Computed values

* bare cubic TaN(100), distorted, surface N atom (bonded to 5 Ta, and to Si of the adsorbate; 0.6 Å below the adsorbate-free surface's top heavy atom) beside intact adsorbed SiH4, coverage 0.65 per nm²: r2SCAN+rVV10 (remark: the thin slab distorts; the surface is metastable, as it has a lower form; at best metastable, as a reacted form is lower) shortest N-Ta bond distance 2.25 Å, largest bond length d(N–Ta) 2.48 Å, distance from surface N to the bonded Si atom of the adsorbate 1.74 Å